An ordered alloy with manganese at a site fraction x = 1/16 on the molybdenum sublattice of molybdenum (Im3̄m) (neutral Mo15Mn cell of symmetry Pm-3m, in tension along [100], other stresses relaxed) was studied in RPBE, where its true tensile stress at 1% strain equals 3.25 GPa, its true tensile stress at 2.5% strain equals 7.72 GPa, its true tensile stress at 5% strain equals 14.2 GPa, its true tensile stress at 7.5% strain equals 19.4 GPa, its true tensile stress at 10% strain equals 22.9 GPa and its true tensile stress at 11.2% strain equals 23.9 GPa.

Within r2SCAN meta-GGA, iridium(IV) oxide (P4₂/mnm) (rutile-type structure, in tension along [110], other stresses relaxed) (remark: past the first instability in r2SCAN) is found to have a true tensile stress at 15% strain of 38.8 GPa, a true tensile stress at 16.3% strain of 39.0 GPa, a true tensile stress at 17.5% strain of 38.8 GPa, a true tensile stress at 18.8% strain of 37.4 GPa and a true tensile stress at 20% strain of 34.8 GPa.